Simulation summary

Within the study of a defect in DD-RSH-CAM (with r2SCAN+rVV10's lattice and size correction), Cl at an interstitial site in ZnAg$_{2}$SiTe$_{4}$ (No. 82) is found to have a DD-RSH-CAM donor transition level below the conduction band minimum of 1.18 eV, a defect acceptor ionization energy E$_{A}$ − E$_{V}$ from DD-RSH-CAM of 0.86 eV and a min(E$_{T}$ − E$_{V}$, E$_{C}$ − E$_{T}$) for the deepest defect level in DD-RSH-CAM of 0.86 eV.
Within r2SCAN+rVV10, the (0001) surface of TlBiSe2 (R-3m) is found to have an ionization potential (IP) of 4.32 eV.
Within r2SCAN, GaMg$_{2}$ (No. 190) is found to have a modulus of rigidity of 24 GPa and a modulus of elasticity of 62 GPa.
When As4O6 (Fd-3m) is measured, the band gap is 4.0 eV (senarmontite type). Within HSE06, arsenolite (As$_{4}$O$_{6}$) is found to have a calculated bandgap energy of 5.40 eV.
NbSiSb (No. 129) was studied in r2SCAN, where its bulk modulus K equals 142 GPa.
Within r2SCAN+rVV10, without spin-orbit coupling, over all directions, MgCN$_{2}$ (No. 166) is found to have an electron band mass of 0.95 m_e.
Within HSE06+D3, Ta$_{3}$SI$_{4}$Cl$_{3}$ (No. 156) is found to have a calculated bandgap energy of 1.68 eV.
Within a search for hops corrected in HSE06 (with a learned potential, which alone relaxed some or all structures), Nb$_{2}$Mg$_{4}$O$_{9}$ (No. 165) (ion: Cu, by: interstitial, directions: 1) is found to have a HSE06 migration barrier of interstitial Cu along the lowest-energy path of 1.43 eV.
Within r2SCAN, ScSi$_{3}$ (No. 63) is found to have a net spin moment of 0.00 μB/atom.
ZnPtCa (No. 62) (face: (1 0 1)) was studied in r2SCAN, where its weighted surface energy of the Wulff shape equals 0.98 J/m^2, its largest {hkl} Wulff area fraction equals 22 %, its equilibrium crystal shape (ECS) flatness equals 1.1, its degree of elongation of the equilibrium particle shape equals 1.02, its ECS sphericity equals 0.95 and its nanoparticle formation energy (size 5 nm) equals -0.711 eV atom⁻¹.
Within r2SCAN, Th$_{2}$CN$_{4}$ (No. 164) is found to have a D$_{calc}$ of 7.70 g cm⁻³, an energy relative to the most stable decomposition products of -162 meV per atom and a cohesion energy of 6.99 eV atom⁻¹.
Sn$_{2}$BaP$_{2}$ (No. 166) was studied in the study of doping limits (r2SCAN+rVV10, against HSE06's band edges), where its n-type Fermi-level pinning position below the conduction band edge equals 0.22 eV and its Fermi-level limit for hole doping, measured upward from the top of the valence band equals -1.57 eV.
the Ir$_{2}$Mg$_{4}$B$_{3}$(110) surface (No. 12) was studied in r2SCAN, where its γ$_{surf}$ equals 1.22 J/m^2.
Cu2MgSiSe2S2 (Pmn21) was studied in HSE06, where its volume per atom equals 20.6 Å³/atom.
Within optB86b-vdW, GaGeTe (R-3m) is found to have a net spin moment of 0.00 μB/atom.
Within r2SCAN+rVV10, the (001) facet of anti-ThCr2Si2-type Ce2BiO2 (I4/mmm) is found to have a WF of 5.20 eV.
Within r2SCAN, Ta6OsPt (Pm-3) is found to have a bulk modulus K of 254 GPa.
the Hf$_{3}$CP(011) surface (No. 63) was studied in r2SCAN, where its WF equals 3.71 eV.
Within r2SCAN+U+rVV10, CuB4O7 (Cmcm) is found to have a largest local moment of 0.76 Bohr magnetons, a J$_{s}$ of 0.00 T and an energy change from FM to the most stable non-FM ordering of -7 meV per magnetic atom.
Within r2SCAN, Bi$_{2}$SrK (No. 12) is found to have a modulus of rigidity of 6 GPa and a modulus of elasticity of 16 GPa.
the RbSeS$_{4}$(110) surface (No. 2) was studied in r2SCAN+rVV10, where its γ$_{surf}$ equals 0.22 J/m^2.
Within r2SCAN, MoMnB2 (Amm2) is found to have a largest local moment of 2.66 Bohr magnetons, a J$_{s}$ of 0.00 T, an absolute value of the spin polarization at E$_{F}$ of 0.00 % and an energy change from FM to the most stable non-FM ordering of -45 meV per magnetic atom.
In experiments on CoS2C2N2 (C2/m), the density is 1.955 g/cm³. CoS$_{2}$C$_{2}$N$_{2}$ (No. 12) was studied in r2SCAN+U+rVV10, where its D$_{calc}$ equals 2.52 g cm⁻³.
Within r2SCAN, against HSE06's band edges, a Co-for-Cu substitution in HgCu$_{2}$GeTeS$_{3}$ (No. 8) is found to have an E$_{C}$ − E$_{D}$ of 0.17 eV, a deepest defect transition level, from the nearer of the VBM and CBM of 0.17 eV, a peak emission energy E$_{em}$ of the defect of 0.50 eV and a classical capture barrier of 0.34 eV.